crystal, symmetry, method, result
Ca2MnZrO6, "P2_1/c, No. 14", hybrid DFT (HSE06), size of the largest magnetic moment inside any manganese atomic sphere 2.63 μ_B
Ca4AlGe3, "Pmm2, No. 25", DFT (r2SCAN), ε2 at 0.5 eV excluding the intraband (Drude) term 6.3; ε2 at 0.75 eV excluding the intraband (Drude) term 5.6; ε2 at 1 eV excluding the intraband (Drude) term 8.5; ε2 at 1.25 eV excluding the intraband (Drude) term 10; ε2 at 1.5 eV excluding the intraband (Drude) term 12; ε2 at 2 eV excluding the intraband (Drude) term 11
SrY3(BO3)4, R32, DFT (r2SCAN), N(EF) 0.45 per eV per atom
TaW2Mo, "F-43m, No. 216", DFT (r2SCAN), N(EF) 0.44 per eV per atom
Co8Zn, "I4/mmm, No. 139", DFT (r2SCAN), C11 356 GPa; C12 67.6 GPa; C13 165 GPa; C33 268 GPa; C44 143 GPa; C66 39.7 GPa
L10 AgAu, P4/mmm, DFT (r2SCAN), n(Ag 4d) per atom summed over filled states 9.9; Ag 4d-band center vs. EF (occupied states) -4.66 eV; n(Au 5d) per atom summed over filled states 9.8; Au 5d-band center vs. EF (occupied states) -4.37 eV
Li2NiCr(PO4)2, "P2_1/m, No. 11", r²SCAN+U, average Li Bader charge 0.91 e; average Ni Bader charge 1.41 e; average Cr Bader charge 1.56 e; average P Bader charge 3.86 e; average O Bader charge -1.56 e
BaAgMgCl6, "C2, No. 5", r²SCAN+rVV10, magnetic moment per atom 0.0 μB per atom
FeTe2, "C2/m, No. 12", DFT (r2SCAN), n(Fe 3d) per atom summed over filled states 6.6; Fe 3d-band center vs. EF (occupied states) -3.23 eV; n(Te 5s) per atom summed over filled states 1.9; Te 5s-band center vs. EF (occupied states) -11.69 eV; n(Te 5p) per atom summed over filled states 4.4; Te 5p-band center vs. EF (occupied states) -3.38 eV
SrAlF5, "C2/c, No. 15", DFT (r2SCAN), splitting of the top two valence bands 0.00 eV
MgHfB4, "P6/mmm, No. 191", DFT (r2SCAN), average Mg Bader charge 1.68 e; average Hf Bader charge 1.73 e; average B Bader charge -0.85 e
NaScNb(PO4)3, "R3c, No. 161", DFT (r2SCAN), splitting of the top two valence bands 0.01 eV